First-principles data

Sr2Zn2As3 in C2/m | r2SCAN+SOC (remark: The undoped crystal's own electrons and holes change the coefficient by 10 μV/K or more up to 10¹⁹ per cm³ at 600 K and up to 10¹⁹ at 900 K, and the second set's often at heavier doping and lower temperature too. Those values hang on the gap, and on giving electrons and holes the same relaxation time. r2SCAN usually makes a gap too narrow. HSE06 gives these bands a gap of 0.65 eV) | Seebeck coefficient α (undoped, direction of maximum σ, T = 300 K): 25 μV/K
monoclinic InTaO$_{3}$ in C2/m | r2SCAN+SOC | Seebeck coefficient at zero doping and T = 900 K: -504 μV/K
rhombohedral VFe$_{4}$AlSi$_{2}$ in R$\bar{3}$m | HSE06+SOC | intrinsic Seebeck coefficient along the a axis at 900 K: 568 μV/K | thermopower S (undoped, c direction, 900 K): 514 μV/K
triclinic SrWON$_{2}$ in P1 | HSE06+SOC | Seebeck coefficient α (undoped, direction of maximum σ, T = 600 K): -462 μV/K | intrinsic S at T = 600 K along the principal axis with the second-largest σ: -904 μV/K | thermopower S at 600 K (undoped, direction of third-highest electrical conductivity): 1236 μV/K
rhombohedral Cu$_{3}$VTeS$_{3}$ in R3m | HSE06+SOC | Seebeck coefficient at zero doping and T = 900 K: 637 μV/K
orthorhombic Ge$_{3}$Te$_{2}$Se in Pmmn | HSE06+SOC | Seebeck coefficient at zero doping and T = 600 K: 128 μV/K
orthorhombic YIrGe$_{2}$ in Immm | HSE06+SOC | intrinsic Seebeck coefficient along the a axis at 600 K: -2 μV/K | intrinsic Seebeck coefficient along the a axis at 900 K: -1 μV/K
tetragonal AuI in P4$_{2}$/ncm | r2SCAN+SOC | Seebeck coefficient at zero doping and T = 900 K: 1 μV/K
orthorhombic AgSbS in Pnma | r2SCAN+SOC (remark: The undoped crystal's own electrons and holes change the coefficient by 10 μV/K or more up to 10¹⁸ per cm³ at 300 K, up to 10¹⁹ at 600 K and up to 10²⁰ at 900 K, and the second set's often at heavier doping and lower temperature too. Those values, of which some even have their sign reversed, hang on the gap, and on giving electrons and holes the same relaxation time. r2SCAN usually makes a gap too narrow) | thermopower S (undoped, c direction, 900 K): -12 μV/K
hexagonal CaZnSn in P6$_{3}$/mmc | HSE06+SOC | thermopower S (undoped, c direction, 300 K): -17 μV/K
monoclinic Cu$_{2}$O in P2$_{1}$/m | HSE06+SOC | Seebeck coefficient α (undoped, direction of maximum σ, T = 300 K): -645 μV/K | Seebeck coefficient α (undoped, direction of maximum σ, T = 600 K): -368 μV/K | Seebeck coefficient α (undoped, direction of maximum σ, T = 900 K): -263 μV/K | intrinsic S at T = 300 K along the principal axis with the second-largest σ: -184 μV/K | intrinsic S at T = 600 K along the principal axis with the second-largest σ: -112 μV/K | intrinsic S at T = 900 K along the principal axis with the second-largest σ: -93 μV/K
monoclinic HgGeSe in C2/m | HSE06+SOC | intrinsic S at T = 600 K along the principal axis with the second-largest σ: -2 μV/K
NaNbS2 in P63/mmc | r2SCAN+SOC (remark: The undoped crystal's own electrons and holes change the coefficient by 10 μV/K or more up to 10¹⁹ per cm³ at 900 K, and the second set's often at heavier doping and lower temperature too. Those values hang on the gap, and on giving electrons and holes the same relaxation time. r2SCAN usually makes a gap too narrow. HSE06 gives these bands a gap of 1.12 eV) | intrinsic Seebeck coefficient along the a axis at 900 K: -8 μV/K
orthorhombic PbS in Pnma | HSE06+SOC | Seebeck coefficient at zero doping and T = 600 K: -59 μV/K
SrGaAlTe4 in P4/nbm | HSE06+SOC | intrinsic Seebeck coefficient along the a axis at 600 K: -700 μV/K | thermopower S (undoped, c direction, 600 K): -248 μV/K
InGa3N4 in P3m1 | HSE06+SOC | intrinsic Seebeck coefficient along the a axis at 900 K: -668 μV/K | thermopower S (undoped, c direction, 900 K): -1067 μV/K
rhombohedral BiCuP$_{2}$Se$_{6}$ in R$\bar{3}$ | r2SCAN+SOC (remark: The undoped crystal's own electrons and holes change the coefficient by 10 μV/K or more up to 10¹⁸ per cm³ at 900 K, and the second set's often at heavier doping and lower temperature too. Those values hang on the gap, and on giving electrons and holes the same relaxation time. r2SCAN usually makes a gap too narrow) | Seebeck coefficient at zero doping and T = 600 K: -471 μV/K
monoclinic LaPdScTe$_{3}$ in P2$_{1}$/m | r2SCAN+SOC (remark: The undoped crystal's own electrons and holes change the coefficient by 10 μV/K or more up to 10²⁰ per cm³ at 300 K, up to 10²⁰ at 600 K and up to 10²⁰ at 900 K, and the second set's often at heavier doping and lower temperature too. Those values, of which some even have their sign reversed, hang on the overlap, and on giving electrons and holes the same relaxation time. r2SCAN can close a real gap) | thermopower S at 900 K (undoped, direction of third-highest electrical conductivity): 5 μV/K
stibnite Sb2S3 in Pnma | r2SCAN+SOC | intrinsic Seebeck coefficient along the a axis at 600 K: 273 μV/K | Seebeck coefficient along b at zero doping and T = 600 K: -841 μV/K | thermopower S (undoped, c direction, 600 K): 49 μV/K
beta-MoTe$_{2}$ | r2SCAN+SOC (remark: The undoped crystal's own electrons and holes change the coefficient by 10 μV/K or more up to 10²⁰ per cm³ at 300 K, up to 10²¹ at 600 K and up to 10²¹ at 900 K, and the second set's often at heavier doping and lower temperature too. Those values, of which some even have their sign reversed, hang on the overlap, and on giving electrons and holes the same relaxation time. r2SCAN can close a real gap) | Seebeck coefficient at zero doping and T = 900 K: -3 μV/K
orthorhombic SiP2 in Pbam | HSE06+SOC | intrinsic Seebeck coefficient along the a axis at 900 K: 134 μV/K
monoclinic Ir$_{4}$Si$_{5}$ in P2$_{1}$/m | r2SCAN+SOC (remark: The undoped crystal's own electrons and holes change the coefficient by 10 μV/K or more up to 10²¹ per cm³ at 300 K, up to 10²¹ at 600 K and up to 10²¹ at 900 K, and the second set's often at heavier doping and lower temperature too. Those values, of which some even have their sign reversed, hang on the overlap, and on giving electrons and holes the same relaxation time. HSE06 gives these bands no gap) | Seebeck coefficient α (undoped, direction of maximum σ, T = 600 K): 1 μV/K | Seebeck coefficient α (undoped, direction of maximum σ, T = 900 K): 1 μV/K | thermopower S at 300 K (undoped, direction of third-highest electrical conductivity): -6 μV/K
orthorhombic Cu$_{2}$CdSnTe$_{2}$S$_{2}$ in Fmm2 | HSE06+SOC | intrinsic Seebeck coefficient along the a axis at 300 K: -29 μV/K | intrinsic Seebeck coefficient along the a axis at 600 K: 8 μV/K | intrinsic Seebeck coefficient along the a axis at 900 K: 29 μV/K | Seebeck coefficient along b at zero doping and T = 300 K: -810 μV/K | Seebeck coefficient along b at zero doping and T = 600 K: -501 μV/K | Seebeck coefficient along b at zero doping and T = 900 K: -376 μV/K
BaCaMgSb2 in Cmc2_1, #36 | HSE06+SOC | Seebeck coefficient at zero doping and T = 300 K: -26 μV/K | Seebeck coefficient at zero doping and T = 600 K: -55 μV/K
Ba2MgP2 in Ibam | HSE06+SOC | Seebeck coefficient along b at zero doping and T = 600 K: -51 μV/K | thermopower S (undoped, c direction, 600 K): -226 μV/K
tetragonal CsBa$_{2}$Nb$_{3}$O$_{10}$ in P4/mmm | r2SCAN+SOC | Seebeck coefficient at zero doping and T = 900 K: -726 μV/K
triclinic TeS in P1 | HSE06+SOC | intrinsic S at T = 600 K along the principal axis with the second-largest σ: 127 μV/K | intrinsic S at T = 900 K along the principal axis with the second-largest σ: 107 μV/K | thermopower S at 600 K (undoped, direction of third-highest electrical conductivity): -194 μV/K
orthorhombic MnAlSi in Pnma | HSE06+SOC | Seebeck coefficient along b at zero doping and T = 900 K: -419 μV/K | thermopower S (undoped, c direction, 900 K): -936 μV/K
hexagonal BaAuAs in P6$_{3}$/mmc | r2SCAN+SOC (remark: The undoped crystal's own electrons and holes change the coefficient by 10 μV/K or more up to 10²⁰ per cm³ at 300 K, up to 10²⁰ at 600 K and up to 10²⁰ at 900 K, and the second set's often at heavier doping and lower temperature too. Those values, of which some even have their sign reversed, hang on the overlap, and on giving electrons and holes the same relaxation time. r2SCAN can close a real gap) | Seebeck coefficient at zero doping and T = 600 K: -8 μV/K
Sb2SiTe4 in R-3m | HSE06+SOC | intrinsic Seebeck coefficient along the a axis at 600 K: 32 μV/K | thermopower S (undoped, c direction, 900 K): 146 μV/K
Ba2SiP2 in P21/c | r2SCAN+SOC (remark: The undoped crystal's own electrons and holes change the coefficient by 10 μV/K or more up to 10¹⁸ per cm³ at 600 K and up to 10¹⁹ at 900 K, and the second set's often at heavier doping and lower temperature too. Those values, of which some even have their sign reversed, hang on the gap, and on giving electrons and holes the same relaxation time. r2SCAN usually makes a gap too narrow. HSE06 gives these bands a gap of 0.80 eV) | thermopower S at 900 K (undoped, direction of third-highest electrical conductivity): 16 μV/K
BaSnS2 in P21/c | r2SCAN+SOC | Seebeck coefficient at zero doping and T = 900 K: -226 μV/K